Computed values

wurtzite gallium nitride, F-Mn pair ($\mathrm{F_{N}}$–$\mathrm{Mn_{Ga}}$), charge +2, spin 2, about Cs symmetry, nucleus: Ga with 4 N at 1.93 to 1.97 Å, 3.02 Å from the atom with the most spin, mean of 2 alike / DD-PBE0 on HSE06 geometries / ⁶⁹Ga quadrupole coupling constant: 9.70 MHz / site spin magnetisation (Voronoi-cell integration): 0.011 electrons